We ran DFT-HSE06 on Zn6AuPdIr4 (space group I4/mmm, tetragonal) (+1% uniaxial strain along [001]) and found that its mean density of states in a window of roughly ±0.4 eV centred on E_F is 0.281 states/eV per atom, its E(ε) − E(0) is 0.683 meV/atom and its axial stress under uniaxial loading (tensile positive) is 1.456 GPa.

We ran r2SCAN+SOC on V2TiZr3C6 (space group P3m1, trigonal) (on the lattice of Ta3TiV2C6) and found that its mean density of states in a window of roughly ±0.4 eV centred on E_F is 0.300 states/eV per atom.